Compound; Symmetry; System; Method; Remark; Result
ScSbS3; -; nanosheet; DFT (r2SCAN); -; harmonic mean of the directional hole effective masses 0.497 mₑ
SnHf2SiO8; P2; -; MS2; doubtful; harmonic mean of the directional hole effective masses 1.930 mₑ
Y2Sc4InN7; Cm; -1.5% axial strain in the [100] direction; DFT-LDA; -; "harmonic mean of the directional hole effective masses 0.507 mₑ; E_strain 2.829 meV/atom; stress along the uniaxial loading direction (positive for tension) -4.995 GPa"
antifluorite dilithium telluride; -; at 2 GPa; DFT (r2SCAN); -; harmonic mean of the directional hole effective masses 0.474 mₑ
Zn4Sn2SiGeN8; P1; (001)-plane biaxial strain: -3%; DFT (PBE); -; "harmonic mean of the directional hole effective masses 0.460 mₑ; E_strain 21.43 meV/atom; mean biaxial stress (tension positive) -9.056 GPa"
lead(II) zirconate; Amm2; -; LAK; -; harmonic mean of the directional hole effective masses 0.652 mₑ
Ge9Si; Imm2; -; DFT (r2SCAN); -; harmonic mean of the directional hole effective masses 0.075 mₑ
SrAl2HfO6; R32; -; DFT (PBEsol); doubtful; harmonic mean of the directional hole effective masses 1.068 mₑ
MgGaAlO4; Imma; +3% biaxial strain in the (001) plane; AM05; -; harmonic mean of the directional hole effective masses 1.520 mₑ
LuYAl2O6; P4/mmm; -; DFT (PBE); -; harmonic mean of the directional hole effective masses 0.750 mₑ
LiO4Cl; Cmcm; -; DFT (PBEsol); doubtful; harmonic mean of the directional hole effective masses 3.686 mₑ
BaHfO2S; P4mm; -; revPBE; doubtful; harmonic mean of the directional hole effective masses 1.034 mₑ